Computed values

Formula	Symmetry	Case	Theory	Remark	Result
monolayer WS2	-	one impact of a neutral 25 eV H atom, incident along the normal, on a line that passes 0.49 Å from S at the top and 1.42 Å from W 1.6 Å below the top, slab at 0 K, depths below the host's highest atom, negative above it	r2SCAN molecular dynamics	the pseudopotentials make the closest collision's repulsion too low; one trajectory, not a mean	distance between the projectile and the closest atom at time 6.1 fs 1.28 Å; distance between the projectile and the closest atom at time 7.4 fs 0.68 Å; distance between the projectile and the closest atom at time 12.5 fs 1.26 Å; distance between the projectile and the closest atom at time 19.3 fs 1.50 Å; distance between the projectile and the closest atom at time 26.6 fs 2.15 Å; distance between the projectile and the closest atom at time 32.6 fs 3.10 Å
wurtzite aluminium nitride	P63mc, no. 186	Be–vacancy defect pair (Be_Al–V_N), in its lowest form at each charge	hybrid DFT (HSE06)	not checked against measurements	(0/1+) donor level above the valence band 1.68 eV; pressure coefficient of ε(+1/0) − EV -24 meV/GPa; pressure derivative of the (+1/0) level depth below the conduction-band minimum 68 meV/GPa
NbSi2 (niobium disilicide)	P6222, no. 180	freestanding 0.78-nm-thick (10-11)-oriented thin film, 20 atomic layers, both faces Si-terminated and cut 0.67 Å above the next Si layer, 300 K, current along [11-2-3]	RPBE on rescaled r2SCAN geometries	not checked against measurements; partly reconstructed from the ideal cut	ballistic Landauer conductance per unit width at μ − EF = -0.2 eV 2.38 G₀/nm; ballistic Landauer conductance per unit width at μ − EF = -0.1 eV 1.36 G₀/nm; ballistic Landauer conductance per unit width at μ − EF = +0.1 eV 2.21 G₀/nm; ballistic Landauer conductance per unit width at μ − EF = +0.2 eV 2.59 G₀/nm
H-covered 4H-SiC(0001) face (H:Si = 1:1 in the top layer) after 6.1 H per nm² are replaced by I	-	0.98 nm² cell	r2SCAN+rVV10	on the hexagonally stacked one of this polytype's two terraces	average Bader charge, before surface modification, on surface Si atoms that receive 1 added I 2.87 e; final-state mean Bader charge of surface silicon bonded to 1 added I 2.70 e; mean Si–C back-bond length before modification, for back bonds that stay intact, surface Si bonded to 1 of the added I 1.879 Å; average backbond length to C after the modification for surface Si bound to 1 of the added I (intact backbonds only) 1.880 Å